DFT results

1. n = 3 Ruddlesden–Popper Ti3Sr4O10, zirconium substitutional on strontium (9-fold site), doped with 25% zirconium: SCAN calculated energy gap between occupied and unoccupied states 0.000 eV
2. Ga7As3Sb4 [Cm], neutral antimony-on-gallium antisite (site 4 of 7), calculated in a cell of 42 atoms: r2SCAN calculated energy gap between occupied and unoccupied states 0.000 eV
3. PNF2 [Cmc21], Ge substituting for N, 1 in 8: HSE06+D3(BJ) calculated energy gap between occupied and unoccupied states 1.997 eV, cell spin magnetic moment 1 μB, largest local magnetic moment (spin contribution) 0.296 μB
4. VNiNa2F7 [Imma], neutral vacancy on the nickel sublattice, calculated in a cell of 44 atoms: B1WC (remark: not the ground state) calculated energy gap between occupied and unoccupied states 0.493 eV, cell spin magnetic moment 12 μB, largest local magnetic moment (spin contribution) 1.759 μB